| Compound | Symmetry | System | Functional | Remark | Specific surface energy [J m⁻²] |
|---|---|---|---|---|---|
| ilmenite-type ZnSnO3 | - | (11-20) surface, 5.3 Å film | DFT (LDA) | doubtful: it includes the strain energy of another functional's geometry | 1.36 |
| MnFeS3 | P21/m | (010) surface, 6.5 Å film | DFT-HSE06 | doubtful: it includes the strain energy of another functional's geometry | 1.00 |
| Ti3Au4Al | No. 139 | (100) surface, 6.6 Å film | DFT-PBEsol | - | 1.57 |
| Ni6In2C | No. 225 | (111) surface, 8.6 Å film | HISS | doubtful: it includes the strain energy of another functional's geometry | 1.63 |
| RhCoZnSn | F-43m | (110) surface, 4.3 Å film | SevenNet-0 (machine-learned potential) | - | 1.12 |
| HfPTe | Immm | (100) surface, 10.8 Å film | DFT-HSE06 | doubtful: it includes the strain energy of another functional's geometry | 1.18 |
| Ta2Ni3 | No. 129 | (110) surface, 6.6 Å film | optPBE-vdW | doubtful: it includes the strain energy of another functional's geometry | 2.29 |
| MoRhCo2 | No. 156 | (11-20) surface, 6.6 Å film | DFT (LDA) | doubtful: it includes the strain energy of another functional's geometry | 3.11 |
| Rb2LiAs | No. 63 | (010) surface, 8.2 Å film | DFT-r2SCAN | doubtful: it includes the strain energy of another functional's geometry | 0.41 |
| Sc4NiCu3 | No. 123 | (110) surface, 11.2 Å film | DFT-PBEsol | - | 1.44 |
| RbAu2AsS4 | I222 | (001) surface, 8.6 Å film | DFT-r2SCAN | - | 0.14 |
| CdHg2SeTe2 | No. 36 | (100) surface, 20.2 Å film | DFT (LDA) | doubtful: it includes the strain energy of another functional's geometry | 0.30 |
| Cs2SnCl6 | No. 164 | (10-10) surface, 6.2 Å film | DFT-PBEsol | - | 0.11 |
| Y2Pt | No. 62 | (001) surface, 4.4 Å film | DFT-HSE06 | doubtful: it includes the strain energy of another functional's geometry | 0.77 |
| Li3CeSb2 | No. 164 | (10-10) surface, 3.9 Å film | DFT-PBEsol | - | 0.98 |
| KGeTe3 | P-1 | (001) surface, 19.6 Å film | DFT-PBEsol | - | 0.25 |
| Sm2Ti2O5S2 | No. 139 | (101) surface, 11.2 Å film | DFT-PBEsol | - | 0.88 |
| CuAuSn | F-43m | (110) surface, 4.3 Å film | HSEsol | doubtful: it includes the strain energy of another functional's geometry | 0.94 |
| W5As4 | No. 87 | (110) surface, 6.8 Å film | r²SCAN+SOC | doubtful: it includes the strain energy of another functional's geometry | 1.18 |
| InAl2P2As | No. 186 | (10-10) surface, 3.5 Å film | PET-OMat-S (machine-learned potential) | - | 0.48 |
| LaYAl2 | No. 123 | (110) surface, 10.3 Å film | PET-MAD-S 1.6 (machine-learned potential) | - | 1.04 |
| Mo4GaGeC2 | No. 187 | (11-20) surface, 6.2 Å film | DFT-HSE06 | doubtful: it includes the strain energy of another functional's geometry | 2.33 |
| Mg3RhPt2In3 | P-62m | (10-10) surface, 6.7 Å film | DFT-r2SCAN | doubtful: it includes the strain energy of another functional's geometry | 1.18 |
| Cs2N3Br | No. 127 | (100) surface, 12.5 Å film | DFT-HSE06 | - | 0.14 |